DFT results

KZr8Ge8Sb4Te4 (Cmmm) by r2SCAN+rVV10 -> theoretical electronic band gap 0.00 eV
Zn₃SnPN₅ (P2₁) by r2SCAN+rVV10 -> ΔE_f -0.42 eV per atom
(111) InTaO₃ surface (Fd3̄m) by r2SCAN -> γ_surf 1.03 J/m2
Sr7Pd8AuF48 (P-1) by HSE06 (remark: the magnetic order is undecided) -> maximum atomic magnetic moment μ_max 0.61 μB, μ_0M_s 0.01 T
SrLaAlTiO₆ (R3), interstitial Au (Auᵢ) by the study of a defect (r2SCAN, against HSE06's band edges) -> defect formation energy E_f (E_F at midgap, most favorable chemical potentials) 7.53 eV, interstitial incorporation energy of gold from its elemental phase, with the Fermi level at the centre of the band gap 7.53 eV
MgGaAlO₄ (P4₁22) by r2SCAN -> atomic volume 9.6 Å³ per atom
Sr₂Bi₂O₂Se₃ (C2/m) by r2SCAN -> B_0 43 GPa
K₂MgO₂ (Ibam) by r2SCAN -> G-modulus 16 GPa, E-modulus 44 GPa
PbThO₄ (Pca2₁) by HSE06+D3 -> net magnetization 0.00 μ_B/atom
Mg₃B₂N₄ (P4₂/nnm) by HSE06 -> theoretical electronic band gap 3.65 eV
CaTi4O6 (Cmcm) by r2SCAN -> G-modulus 96 GPa, E-modulus 248 GPa
(001) K₂Co₃Ga₁₃ surface (Pmma), nonmagnetic calculation by r2SCAN+rVV10 -> work function 1.81 eV